First-principles data

An added O atom (bonded to 2 Si at 1.62 Å with an angle of 162°; 3.5 Å into the Si from the Si/SiO2 interface at the channel's upper face) at interstitial O (charge 0; 3.5 Å into the Si from the Si/SiO2 interface at the channel's upper face) in a stack of Si(001)/SiO2/HfO2 stack was studied in DFT-HSE06 (remark: one small model of the interface), where its intrinsic-atomic-orbital (IAO) charge of O (ground state) equals -0.92 e.